First-principles data

formula & symmetry & case & functional & remark & result \\
\hline
c-BN & - & B(i) center, μ_tot(q = +1) = 0 μB, μ_tot(q = 0) = 1 μB, q = +1 in a metastable atomic configuration & DFT-HSE06 & such values missed their lab check & relaxation energy (charge +1, from the geometry of charge 0) 1.02 eV; relaxation energy (charge 0, from the geometry of charge +1) 2.40 eV \\
amorphous gallium zinc oxide with an atomic Ga:Zn ratio of 1:1 & - & O atom (neighbours Ga at 1.85 Å (which has 4 O), Zn at 1.94 Å (4 O), Zn at 1.98 Å (4 O), Zn at 2.27 Å (3 O); 4.71 Å from the defect) at an O vacancy holding one H (charge 0; as H on metal; the missing O was bonded to 1 Ga and 3 Zn; nearest metals Zn at 1.9 Å, Zn at 2.1 Å, Ga at 2.1 Å, Zn at 3.0 Å and Ga at 3.3 Å) & DFT-r2SCAN & a learned potential made the glass; the structure isn't a minimum in HSE06; it may ionize in a larger cell; this form is never the stable one in HSE06 & net s spin on the atom (in its PAW sphere) 0.012 electrons; net p spin on the atom (in its PAW sphere) 0.032 electrons \\
hexagonal NbN & P-6m2 & Hf(Nb) center & optB86b-vdW on r2SCAN geometries & not checked against measurements & solution energy (against bulk Hf and bulk Nb) -0.39 eV \\
the aqueous cleavage of the Si-O bond of Si(CH3)3-OH (a cluster model of a low-k organosilicate) by OH⁻ & - & 3 further explicit waters, etchant at 1 mol/L, associative path & LC-ωPBE-D3(BJ)/SMD//B3LYP-D4 & this method missed its lab check & Gibbs energy of the reactant complex relative to the separated reactants (25 °C) 10.8 kJ/mol; Gibbs energy of the first transition state relative to the separated reactants (Si-O forms, 25 °C) 82.6 kJ/mol; Gibbs energy of the intermediate relative to the separated reactants (adduct, 25 °C) 68.0 kJ/mol; Gibbs energy of the second transition state relative to the separated reactants (Si-O breaks, 25 °C) 84.6 kJ/mol; Gibbs energy of the product complex relative to the separated reactants (25 °C) 11.7 kJ/mol \\
S diffusion along the coincidence interface of Cu(111) with Si-terminated 3C-SiC(111) & - & coincidence-site match of 13:9 surface cells, θ = 13.9°, SiC strain -1.4%, -1.4% & DFT-r2SCAN & this method missed its lab check; an idealized interface & activation energy including any defect formation (along [-101]) 2.14 eV; activation energy including any defect formation (along [1-21]) 2.14 eV \\
isolated W adatom on 2 ML of pseudomorphic Nb on Mo(110) & - & - & DFT-PBEsol & the same calculation in r2SCAN+rVV10 missed its lab check on metal adatoms; the added element's arrangement is assumed & adsorption energy from the free atom (negative if bound) -6.248 eV \\
HBr adsorbed on amorphous Si3N4 with 4.3 F and 4.3 NH per nm² & - & coverage 0.86 per nm², intact & r2SCAN+rVV10 & one small patch, and a learned potential made the glass; the surface is metastable, as it has a lower form; at best metastable, as a reacted form is lower in r2SCAN+rVV10 & shortest hydrogen bond (Br-H···N, from the adsorbate's H to the acceptor) 1.79 Å; largest change in Br-H bond length on adsorption 0.063 Å \\
hexagonal V2AlC & P63/mmc & Cl trapped at a vacancy of C & r2SCAN+rVV10 on rescaled r2SCAN geometries & not checked against measurements & log10 of the vacancies per host atom needed to trap half of the Cl (100 °C) -29.5; log10 of the vacancies per host atom needed to trap half of the Cl (400 °C) -16.5; log10 of the vacancies per host atom needed to trap half of the Cl (800 °C) -10.5 \\